Computed values

compound; case; method; remark; result
parallel bilayer of H-WTe2 on ZrS2 in AbC BcB stacking; site order bottom to top, uppercase = anion, coherently strained layers; rev-vdW-DF2 with spin-orbit coupling; "not checked against measurements; rough, as the gap is nearly or fully closed; a negative gap means that bands overlap"; computed band gap -0.2 eV
Hf0.5Zr0.5O2 (polar orthorhombic, Pca2_1) with Mg on 3.12% of cation sites and O-site vacancies of which 1.56% of O sites are compensating and 1.56% uncompensated; fully relaxed Zr16Hf15MgO62 supercell, one special quasi-random structure; LDA; not checked against measurements; computed band gap (counting any defect levels) 1.4 eV
antipolar Pbca phase of Hf0.5Zr0.5O2 with Ca substituted on 6.25% of the cation sites and 3.12% of the O sites vacant for charge compensation; Hf15Zr15Ca2O62 SQS supercell, one configuration, matched to the polar phase's (111) plane at -2% biaxial strain, own lowest-energy orientation; r2SCAN+rVV10; not checked against measurements; computed band gap (counting any defect levels) 4.3 eV
B1-phase Al0.75Sc0.25N with Mg occupying 8.33% and Ti occupying 8.33% of cation sites; fully relaxed Al28Sc12Ti4Mg4N48 supercell, one special quasi-random structure; LDA; the same calculation in HSE06 missed its lab check; computed band gap (counting any defect levels) 0.7 eV
AlN in the flat-layer P6_3/mmc-type hexagonal structure (planarity imposed), cation sites 6.25% occupied by Zr and 2.08% vacant for charge neutrality; epitaxial constraint: wurtzite-phase (0001), biaxial strain +3%, single quasirandom configuration, Al44Zr3N48; GGA-PBEsol; the same calculation in HSE06 missed its lab check; computed band gap (counting any defect levels) 2.5 eV
ZrO2:Tm (Pca2₁, 6.25% cation-site substitution, 1.56% of O sites vacant for charge balance); fully relaxed Zr30Tm2O63 supercell, one special quasi-random structure; HSE; "not checked against measurements; 4f levels left out"; computed band gap (counting any defect levels) 4.9 eV
Pca2₁ ZrO2; (011) film, +3% biaxial strain, homogeneous switching via the tetragonal phase; HSE06 on r2SCAN+rVV10 geometries; the tetragonal structure is distorted; computed band gap (at the transition state) 5.7 eV
Hf0.5Zr0.5O2:Sr (Pca2₁, 3.12% cation-site substitution, 1.56% of O sites vacant for charge balance); Zr16Hf15SrO63 SQS supercell, one configuration, matched to the polar phase's (111) plane at -2% biaxial strain, own lowest-energy orientation; LDA; not checked against measurements; computed band gap (counting any defect levels) 3.6 eV
Al/V co-doped orthorhombic Pbcn HfO2 with 3.12% Al and 3.12% V on the cation sites; fully relaxed Hf30AlVO64 supercell, one special quasi-random structure; HSE06 on r2SCAN+rVV10 geometries; not checked against measurements; computed band gap (counting any defect levels) 3.5 eV
polar orthorhombic (Pca21) Hf0.5Zr0.5O2 with La on 6.25% of the cation sites and Ta on 6.25% of the cation sites; (001) film at +2% biaxial strain, one quasi-random Hf14Zr14La2Ta2O64 cell; HSE06 on r2SCAN+rVV10 geometries; not checked against measurements; computed band gap (counting any defect levels) 5.3 eV
Mg:HfO2, tetragonal P42/nmc, 3.12% cation-site substitution with 1.56% compensating and 1.56% additional uncompensated O-site vacancies; fully relaxed Hf31MgO62 supercell, one special quasi-random structure; HSE; "not checked against measurements; the tetragonal cell is distorted, and is tetragonal only on average"; computed band gap (counting any defect levels) 2.5 eV
monolayer WSe2 on a polar monolayer of CuBiP2Se6; 2×2 on 1×1 cells, the polar layer strained to fit, the polar layer's dipole towards WSe2, which lies on its side with the Cu; HSE06 on r2SCAN+rVV10 geometries; not checked against measurements; computed band gap 1.7 eV
Li/Si co-substituted wurtzite GaN with cation-site fractions of 2.08% Li and 4.17% Si; fully relaxed, one Ga45Si2LiN48 SQS, lowest unconstrained polarization switching pathway found for 48 f.u.; HSE06 on r2SCAN+rVV10 geometries; -; computed band gap (at the transition state) 2.9 eV
a bilayer of GaSe-type Ga2SeTe (Se-Ga-Ga-Te from the bottom) in AbbA CbbC stacking; sites lettered from the bottom, anions in capitals; HSE06 on r2SCAN+rVV10 geometries; not checked against measurements; computed band gap 1.7 eV
antiparallel (AP) GaSe-type InTe bilayer, stacked AbbA BaaB from bottom to top; stacking written from the bottom layer up, anion sites capitalized; LDA; not checked against measurements; computed band gap 0.9 eV
ZrO2:Ga (Pca2₁, 6.25% cation-site substitution, 1.56% of O sites vacant for charge balance); Zr30Ga2O63 SQS supercell, one configuration, matched to the polar phase's (111) plane at +3% biaxial strain, own lowest-energy orientation; HSE06 on r2SCAN+rVV10 geometries; "not checked against measurements; the best-oriented polar phase is strongly distorted"; computed band gap (counting any defect levels) 5.1 eV
AbbA BaaB Ga2SSe homobilayer of GaSe-type layers, sequence S-Ga-Ga-Se / Se-Ga-Ga-S from the bottom up; stacking written from the bottom layer up, anion sites capitalized; HSE06 on r2SCAN+rVV10 geometries; not checked against measurements; computed band gap 2.6 eV
ZrO2 with the monoclinic P21/c structure, Al acceptors on 12.5% of the cation sublattice, O-site vacancies (3.12%) providing charge compensation; Zr28Al4O62 SQS supercell, one configuration, matched to the polar phase's (111) plane at +2% biaxial strain, own lowest-energy orientation; HSE06 on r2SCAN+rVV10 geometries; not checked against measurements; computed band gap (counting any defect levels) 5.0 eV
tetragonal (P42/nmc) Hf0.5Zr0.5O2 with Al on 3.12% of the cation sites and H on 1.56% of the anion sites; stress-free, one quasi-random Zr16Hf15AlO63H cell; HSE06 on r2SCAN+rVV10 geometries; not checked against measurements; computed band gap (counting any defect levels) 5.9 eV
La/Ta co-doped orthorhombic Pbcn HfO2 with 6.25% La and 6.25% Ta on the cation sites; Hf28La2Ta2O64 SQS supercell, one configuration, matched to the polar phase's (001) plane at -2% biaxial strain, own lowest-energy orientation; r²SCAN; not checked against measurements; computed band gap (counting any defect levels) 4.7 eV
layered hexagonal (held flat) Zn0.67Mg0.33O with Si on 4.17% of the cation sites and compensating vacancies on 4.17% of the cation sites; stress-free, one quasi-random Zn28Mg16Si2O48 cell; HSE06 on r2SCAN+rVV10 geometries; this method missed its lab check; computed band gap (counting any defect levels) 3.0 eV
Hf0.5Zr0.5O2:Ba (Pca2₁, 3.12% cation-site substitution, 1.56% of O sites vacant for charge balance); Zr16Hf15BaO63 SQS supercell, one configuration, matched to the polar phase's (001) plane at -1% biaxial strain, own lowest-energy orientation; HSE06 on r2SCAN+rVV10 geometries; not checked against measurements; computed band gap (counting any defect levels) 5.5 eV
silver-doped tetragonal Hf0.5Zr0.5O2 (space group P42/nmc) with Ag on 6.25% of its cation sites and compensating vacancies on 4.69% of its O sites; fully relaxed Hf15Zr15Ag2O61 supercell, one special quasi-random structure; GGA-PBEsol; "not checked against measurements; the tetragonal cell is distorted, and is tetragonal only on average"; computed band gap (counting any defect levels) 3.0 eV
rutile TiO2 with 1 Sc for Ti and 1 V for Ti in 16 formula units; lowest arrangement found, stress-free, space group Cm; HSE06 on r2SCAN+rVV10 geometries; not checked against measurements; computed band gap 3.1 eV